formula  space group  case  functional  remark  result
H2HgF4  C2/m  pressure: 6 GPa  QSGW  -  calculated smallest direct gap 7.489 eV
FeAlSr2O6  Fm-3m  -  BEEF-vdW  not the ground state; doubtful: the cell and its end members may not have kept one structure  enthalpy of mixing ΔH_mix from the Pm-3m end members SrFeO3 and SrAlO3 -19.61 meV per atom